DFT results

r²SCAN run on tetragonal YFe2Be2 [I4/mmm, No. 139] finished: net magnetic moment μ = 0.76 Bohr magnetons per atom
PBE run on cubic Li2BeAl [F-43m, No. 216] finished: net magnetic moment μ = 0.00 Bohr magnetons per atom
r²SCAN+rVV10 run on Mg2MnPCl3 [P3m1] finished: net magnetic moment μ = 0.00 Bohr magnetons per atom
r²SCAN run on Sr2CuTeO6 [I4/m] finished: net magnetic moment μ = 0.00 Bohr magnetons per atom
r²SCAN+U run on rhombohedral BiNi3O6 [R3, No. 146] finished: net magnetic moment μ = 0.10 Bohr magnetons per atom
r²SCAN+U run on orthorhombic SrFe2O4 [Ima2, No. 46] finished: net magnetic moment μ = 0.00 Bohr magnetons per atom
r²SCAN+rVV10 run on triclinic Ag2Hg3S4 [P-1, No. 2] finished: net magnetic moment μ = 0.00 Bohr magnetons per atom
r²SCAN run on orthorhombic CaEr2O4 [Pnma, No. 62] (remark: 4f moments left out) finished: net magnetic moment μ = 0.00 Bohr magnetons per atom